Calculated properties

| Formula | Symmetry | Case | Method | Remark | Result |
|---|---|---|---|---|---|
| gas-phase ion-pair dissociation e⁻ + VOCl → VCl⁺ + O⁻ + e⁻ | - | - | CCSD(T)//ωB97X-D3(BJ) | not checked against measurements; some of this molecule's thresholds have a large triples correction | reaction threshold energy from thermochemistry at 0 K 12.76 eV |
| ZnInGaO4 | R3m | Hf on Ga's site, ordered model, charge +1, no free-carrier scattering, 1e20 defects/cm³, averaged over directions | HSE06 (partly with r²SCAN force constants) + T-matrix and Boltzmann transport | the same calculation in r2SCAN missed its lab check on dopants that give free carriers; the defect's scattering is probably a little low; the real, disordered material conducts heat much less well; probably a little high, from the phonon mesh | phonon thermal conductivity degradation (T = 300 K) 15 %; Δ(1/κ) at 300 K 7.1 m K/kW |